r2SCAN ΔSCF run on non-crystalline InGaZnO4, Ga atom (neighbours O at 1.84, 1.85 and 1.87 Å; H at 1.57 Å; nearest metal Zn at 2.96 Å; 1.57 Å from the defect) at an O vacancy holding one H (charge +1; as H on metal; the missing O was bonded to 1 In, 1 Ga and 2 Zn; nearest metals Ga at 1.9 Å, In at 2.3 Å, Zn at 2.6 Å, Zn at 3.1 Å and In at 3.6 Å) (remark: not checked against measurements; a learned potential made the glass; includes a lasting rearrangement of the glass; without the cell's charged background, about 0.2 eV higher per unit of positive charge) finished: Ga 2p XPS binding energy shift vs. the mean over Ga atoms in the defect-free film = -0.15 eV